thermal ALD of Ir on Ir(111) from Ir(acac)(CO)2, then O3, then H2, doses: 10 Pa for 2 s then 100 Pa for 10 s then 100 Pa for 10 s, with 5 s purges, acac: acetylacetonate | a mean-field microkinetic model on r2SCAN+rVV10//rev-vdW-DF2 (worse than guessing on published processes) (remark: this model missed its lab check; the model has no sink for the precursor's carbon, so any that stays limits growth; self-limited growth) | net Ir growth per cycle (100 °C): 0.43 atoms/nm² | net Ir growth per cycle (200 °C): 1.8 atoms/nm² | net Ir growth per cycle (300 °C): 3.4 atoms/nm²
thermal ALD of IrSi on its own Si-terminated (011) facet (lattice parameters c > a > b) with Ir(acac)(CO)2 in the first half-cycle and SiH3Cl in the second, doses: 10 Pa for 2 s then 100 Pa for 10 s, with 5 s purges, acac: acetylacetonate | a mean-field microkinetic model on RPBE//rev-vdW-DF2 (worse than guessing on published processes) (remark: this model missed its lab check; growth from the precursor alone may be false; the precursor already loosens a ligand as it lands; the model has no sink for the precursor's carbon, so any that stays limits growth; some by-products' volatility is assumed; saturation is unsure, as dense layers rebuild the surface; no growth of IrSi, with solid SiO2 favoured; that may be false, as this functional puts deposition too far uphill) | net Ir growth per cycle (100 °C): 0.00 atoms/nm² | net Si growth per cycle (100 °C): 0.00 atoms/nm²